crystal; space group; system; method; remark; result
Al-substituted Pbca HfO2 (antipolar orthorhombic), Al/(all cations) = 12.5%, compensating O vacancy site fraction = 3.12%; -; zero stress, one Hf28Al4O62 special quasirandom structure (SQS); DFT (LDA); "not checked against measurements; a more distorted form of the stress-free polar phase is lower"; energy relative to the polar Pca21 phase -8.9 meV per formula unit
pristine copper (111) substrate; -; "F atom (bonded to C; one of 4 alike) of intact adsorbed C2F4, 1.14 nm⁻² coverage"; r2SCAN+rVV10; -; "bond length F-C 1.35 Å; height above the adsorbate-free surface's top heavy atom 3.0 Å"
RuAl; Pm-3m; substitutional Rh on the Ru site; PBEsol + defect scattering theory; not checked against measurements; residual resistivity in the dilute limit 0.668 μΩ cm per at.%
N2H4* → 2 NH2* on Cp-precovered Ru(0001) (1.3 Cp/nm²); -; supercell area of 1.59 nm²; rev-vdW-DF2; "this method missed its lab check on clean surfaces' barriers; any barrier to entering the layer is left out"; energy of the transition state relative to the gas-phase reactant -1.14 eV
reaction MoCpCl* → Mo(Cp)* + Cl* on Mo(110); -; -; rev-vdW-DF2; this method missed its lab check; activation barrier from the adsorbed reactant 0.40 eV
gas-phase dissociation MoCl3(NCMe)2⁻ (in loosely held pieces) → MoCl3(NCMe)⁻ + MeCN; -; NCMe: acetonitrile; ωB97M-V//ωB97X-D3(BJ); not checked against measurements; dissociation energy at 0 K 0.56 eV
interstitial H near the SiO2/Si(111) interface; -; amorphous SiO2 layer, 2.0 Å away from interface 2, bonded to 1 oxygen when the charge is +1 and to 1 hydrogen when it is -1; HISS; "one site in one model; the defect moves or rebonds away from this site; the same calculation in HSE06 missed its lab check"; effective correlation energy U (charge 0) 0.30 eV
AlMe3 adsorbed on fluorinated rutile TiO2(110), with 5.2 terminal F and 5.2 bridging F per nm²; -; undissociated, 0.87 molecules/nm²; rev-vdW-DF2//r2SCAN+rVV10; "not checked against measurements; the gap nearly closes, so it's sensitive to the cell and method; depends on the slab's thickness; the surface is metastable, as it has a lower form; at best metastable, as a reacted form is lower in r2SCAN+rVV10"; adsorption energy (against half a free Al2Me6 molecule) 0.08 eV
free-standing (110) film of 16 cation layers cut from zinc blende (F-43m) GaN; -; indices based on a 4.5 × 4.5 × 4.5 Å unit cell, bare surfaces; r2SCAN+rVV10; "not checked against measurements; the k-mesh can miss a band edge"; electron affinity (from the bulk band edge, mean of both faces) 4.04 eV
amorphous InGaZnO4 (cooled at 3 K/ps); -; "O atom (bonded to 1 In and 2 Ga; 3.15 Å from the defect) at an O vacancy (charge +2; the missing O was bonded to 2 Ga and 1 Zn; nearest metals Ga at 1.9 Å, Zn at 1.9 Å, Ga at 2.0 Å, Zn at 3.2 Å and Zn at 3.3 Å)"; HSE06 on r2SCAN geometries; "such values missed their lab check; a learned potential made the glass"; quadrupole coupling C_Q of ¹⁷O 6.05 MHz
dissociation of adsorbed AlHF2 into adsorbed AlHF and F on the Al/Rh-terminated RhAl(110) surface; -; -; r2SCAN+rVV10//rev-vdW-DF2; "this method puts whole depositions too far uphill; a bond is so stretched that an adsorbate may be little more than its pieces"; reaction energy (each species adsorbed separately) 0.87 eV
m-HfO2; -; C-Ca pair (C_O–Ca_Hf), charge +2, at a 3-fold site of O, C1 symmetry, local vibrational mode: the 2nd highest of 2, mainly a stretch of O-C; PBEsol at r2SCAN's lattice; its lab check passed, but had no case like this; harmonic wavenumber 1129 cm-1
perovskite cell of 8 SrTiO3 units with co-substitution of 1 Sr by Na and 1 O by F; -; stress-free monoclinic Cm phase, most stable ordering found, pseudocubic frame with a ≤ b ≤ c; DFT (LDA); "not checked against measurements; the cell is polar, so this may be a frozen ferroelectric's response; omits the quantum motion that keeps real SrTiO3 non-polar; includes local shifts around the defects"; ionic polarization from formal charges 9.6 μC/cm²
gas-phase reaction RhO2 → Rh + O2; -; -; rev-vdW-DF2//PBE0-D3(BJ); "not checked against measurements; spin-orbit coupling is treated only roughly; a ground state's spin is unsure"; reaction enthalpy at 298 K 426.2 kJ/mol
gaseous LaH(OMe)2; -; name: hydridodimethoxolanthanum; r2SCAN-D4//ωB97X-D3(BJ); not checked against measurements; "vertical ionization energy 7.73 eV; adiabatic ionization energy (the cation is rearranged) 6.84 eV; vertical electron affinity 0.51 eV; adiabatic electron affinity 0.57 eV; anion vertical detachment energy 0.65 eV"
HfO2, tetragonal, S.G. P42/nmc, 6.25% of cation sites occupied by Si; -; film constrained in plane to the (001) net of the polar phase, biaxially strained by +3%, own lowest-energy orientation, alloy modeled by one Hf30Si2O64 SQS; r2SCAN+rVV10; the tetragonal cell is distorted, and is tetragonal only on average; "mean Bader charge of Si 3.31 e; mean Bader charge of Hf 2.73 e; mean Bader charge of O -1.38 e"
hydrogen interstitial (H_i) in a-In-Ga-Zn-O with In:Ga:Zn = 2:3:1; -; sample-averaged, Fermi level at the conduction band minimum (n-type limit), ½H2 reference; hybrid DFT (HSE06); "a learned potential made the glass; not checked against measurements"; "formation energy at the most stable site (charge +1) -1.03 eV; formation energy at the most stable site (charge -1, counting only the hydride at -1) 0.57 eV"
non-crystalline MgAl2O4; -; reaction Mg-O + H2O → Mg-OH + H-O of one molecule with one Mg-O bond, at one 2.08 Å bond picked as typical, with the attacked Mg bonded to 5 O, and the leaving O to 1 Al and 3 Mg at angles of 89°, 109° and 128° to the bond, at the transition state; r2SCAN+rVV10; "a learned potential made the glass; other bonds change too"; "Bader charge of the attacked Mg 1.67 e; Bader charge of the leaving O -1.55 e; Bader charge of the molecule's O -1.45 e; Bader charge of the transferred H 0.61 e"
diamond cubic Si; Fd-3m; Tc on Si's site, in its lowest form at each charge; DFT (r2SCAN); -; "relaxation volume (charge 0) 1.0 Å³; slope of the formation energy with tensile biaxial strain in the (001) plane (charge 0, minimum over orientations) -16 meV/%; slope of the formation energy with tensile biaxial strain in the (001) plane (charge 0, maximum over orientations) 8 meV/%; slope of the formation energy with tensile strain under uniaxial stress along [110] (charge 0, minimum over orientations) -7 meV/%; slope of the formation energy with tensile strain under uniaxial stress along [110] (charge 0, maximum over orientations) 4 meV/%"
polar orthorhombic (Pca21) HfO2 with Zr on 25% of the cation sites, with the dopants filling adjacent cation planes in turn, normal to the polar phase's a axis; -; stress-free, Hf24Zr8O64 cell, uniform polarization reversal with oxygen crossing the cation planes, through Pbcm; r2SCAN+rVV10; not checked against measurements; "switching barrier 157.7 meV per formula unit; energy of the reversed state relative to the start, with the dopants left in place 0.0 meV per formula unit; spontaneous polarization (half the charge switched along c) 67.7 μC/cm²"
hexagonal ZnO (P63mc) in which Hf substitutes for 2.08% of the Zn (dopant concentration 8.8×10²⁰ cm⁻³); -; neutral dopants in a periodic supercell, undoped r2SCAN lattice parameters, without SOC; TASK on r2SCAN geometries; not checked against measurements; Fermi level above the conduction band edge 1.392 eV
Zr adatom on Al-terminated D023 Al3Zr(112); -; unreconstructed surface, lowest-energy termination; RPBE + transition-state theory with r2SCAN vibrations; "the same calculation in r2SCAN missed its lab check on pure metals' adatoms; a lower path may exist; uses lower magnetic states in which it wasn't relaxed"; "log10 of the defect's own diffusion coefficient in cm²/s at 300 °C (across [-110]) -15.8; log10 of the surface mass-transport diffusivity δD in cm³/s at 100 °C (across [-110], stoichiometric crystal) -54.6; log10 of the surface mass-transport diffusivity δD in cm³/s at 300 °C (across [-110], stoichiometric crystal) -38.4; log10 of the surface mass-transport diffusivity δD in cm³/s at 400 °C (across [-110], stoichiometric crystal) -33.9"
amorphous SiO2 surface with an OH density of 4.1 nm⁻²; -; "bis(ethylcyclopentadienyl)ruthenium adsorbed on a full inhibitor layer of 1,3-dimethylimidazol-2-ylidene (bound by IMe + H* → C5H9N2*; 0.7 per nm²), A = 1.45 nm², P = 10 Pa"; transition-state theory on rev-vdW-DF2//r2SCAN+rVV10; "not checked against measurements; one patch of a glass that a learned potential made; the slab has a lower form; with estimated vibrations"; log10 of the equilibrium fractional coverage by the intact molecule, ignoring reactions (250 °C) -5.6
3C-SiC; F-43m; vacancy of C next to a vacancy of Si, 3C polytype, charge +1, spin 3/2, about C3v symmetry; hybrid DFT (HSE06); "a state with opposed spins is lower; not HSE06's ground state"; "net spin on all the C atoms 2.80 electrons; net spin on all the Si atoms 0.20 electrons"